amorphous SiO2 with a surface OH density of 4.1 nm⁻², band of the symmetric N-C stretch of CH3 bonded to N (mixed with the rock of CH3 bonded to N; one mode per cell) at the reacting site after the step O-H* + O-Hf(C5H5)(NMe2)2* → (O)2Hf(C5H5)(NMe2)* + HNMe2 (earlier: HfCp(NMe2)3 binds at O-H and loses NMe2 as HNMe2), 1.5 nm² per periodic cell | rev-vdW-DF2 (remark: one small patch, and a learned potential made the glass; the product may have lower forms) | average length of the bonds undergoing the stretching vibration 1.472 Å
otherwise H-passivated Si(001)-(2×1) surface, band of the Ge-H stretch of GeH2 bonded to two Si (the lower in wavenumber of 2 such; one mode per cell) at the reacting site before the step Cl* + H* → HCl(g) (with one atom from each of two neighbouring top atoms that aren't dimerised (GeH-Cl and GeH-H); each site atom also has an outer H), 2.4 nm² per periodic cell | rev-vdW-DF2 | average length of the bonds undergoing the stretching vibration 1.551 Å